- Hf3RuRh2 [P4/mmm]: DFT (r2SCAN) DOS near E<sub>F</sub> (about ±0.2 eV) 0.688 states/eV per atom
- V6NiPd [Pm-3]: hybrid DFT (HSE06) DOS near E<sub>F</sub> (about ±0.2 eV) 0.769 states/eV per atom
- orthorhombic RuWO<sub>5</sub> [Amm2, orthorhombic], -0.75% biaxial strain parallel to (100): DFT (PBEsol) DOS near E<sub>F</sub> (about ±0.2 eV) 0.249 states/eV per atom, strain energy E<sub>s</sub> 2.936 meV/atom, average in-plane normal stress (+ tensile, − compressive) -4.346 GPa
- orthorhombic Mg<sub>2</sub>Hg<sub>3</sub>S<sub>4</sub>Se [Imm2, orthorhombic]: DFT (PBEsol) directional harmonic mean hole mass ⟨1/m<sub>h</sub>*⟩⁻¹ 0.226 m_e
- cubic Mn<sub>2</sub>FeSi [F-43m, cubic]: DFT (r2SCAN) net spin moment 1.97 μB per atom
- Fe2PdPtTe8 [C2/m]: v2-sregTM net spin moment 0.16 μB per atom
- CoCu3 [Cmcm], spins 90° spiral: DFT (r2SCAN) computed bandgap 0.00 eV
- rhombohedral Nb<sub>2</sub>NiAl<sub>3</sub> [R-3m, rhombohedral]: MACE-MPA-0 (machine-learned potential) volume per atom 15.1 A^3/atom
- cubic BaLa<sub>2</sub>O<sub>4</sub> [Fd-3m, cubic]: DFT (r2SCAN) volume per atom 20.6 A^3/atom
- monoclinic Hf<sub>5</sub>Fe [C2/m, monoclinic]: DFT (PBEsol) volume per atom 19.3 A^3/atom
- monoclinic AgFeBr<sub>2</sub>I<sub>2</sub> [C2, monoclinic]: r2SCAN+rVV10 (remark: doubtful: it includes the strain energy of another functional's geometry) formation energy from the elements -0.66 eV/atom
- Nb3Si5C8 [P3m1]: SevenNet-l3i5 (machine-learned potential) volume per atom 11.9 A^3/atom